Simulation summary

According to DFT-PBE, PdO2 (P42/mnm) has a mean density of states in a window of roughly ±0.2 eV centred on EF of 0.828 states/eV per atom. According to DFT-PBEsol, PtSn₃P₂ (P1) (-0.8% biaxial strain in the (001) plane) has a mean density of states in a window of roughly ±0.4 eV centred on EF of 0.174 states/eV per atom, an energy difference ΔE with respect to the unstrained lattice of 1.264 meV/atom and a mean in-plane stress σ∥ (positive = tensile) of -1.157 GPa. According to DFT-r2SCAN, tetragonal moly disilicide (remark: doubtful: it includes the strain energy of another functional's geometry) has an energy per atom referenced to the P6222 structure of -35.35 meV/atom. At the DFT-PBEsol level, Zr3Sn3N8 (R-3m) shows a ρ_calc of 6.574 g/cm³, a nearest-neighbor distance averaged over all atoms of 2.111 Å, a unit-cell edge length a of 6.405 Å, a c-axis length of 15.82 Å and a mean Sn-site bond distance (CN = 6) of 2.203 Å.